DFT results

When VCuK2S4 [Fddd, #70] (at T = 300 K) is calculated with r2SCAN+rVV10, the lattice thermal conductivity along the a axis is 2.1 W m-1 K-1, the lattice thermal conductivity κl in the b direction is 0.85 W m-1 K-1 and the κL,c is 0.65 W m-1 K-1.